1. orthorhombic Hf6NZr3 (Cmc21, orthorhombic): r2SCAN formation energy -0.42 eV/atom
2. tetragonal B2W3(301) slab (P4/mbm, tetragonal): r2SCAN surface energy 3.15 J/m2
3. rhombohedral As3Sn4 (R-3m, rhombohedral): r2SCAN spin polarisation of the current, negative for the minority spin 0.00 %, lowest plasma frequency of any direction 3.77 eV, highest plasma frequency of any direction 5.40 eV, resistivity times mean free path 19.5 10⁻¹⁶ Ω m², resistivity times mean free path, along the best axis 16.6 10⁻¹⁶ Ω m², resistivity times mean free path, along the worst axis 29.6 10⁻¹⁶ Ω m²
4. monoclinic Mg4Se5Zn(100) slab (P21, monoclinic): r2SCAN ionization energy 6.54 eV
5. tetragonal Nd2O2Te (neodymium oxytelluride) (I4/mmm, tetragonal): HSE06, of the electrons alone, at long wavelengths birefringence 0.250, refractive index 2.462
6. hexagonal BErFe4(21-30) slab (P6/mmm, hexagonal): r2SCAN surface energy 2.36 J/m2
7. AlC2Hf3 MAX phase: r2SCAN plasma energy in r2SCAN 3.69 eV, resistivity at 300 K of a square wire 8 nm wide in r2SCAN 28.5 μΩ cm, phonon-limited resistivity at 77 K by Ziman's formula 2.81 μΩ cm, Drude lifetime of the electrons at 300 K in r2SCAN 17.7 fs, rise of the phonon-limited resistivity with temperature at 300 K in r2SCAN 0.392 % per K, ratio of the highest to the lowest resistivity by direction in r2SCAN 4.84
8. HfCuGa (P63/mmc): r2SCAN computed band gap 0.00 eV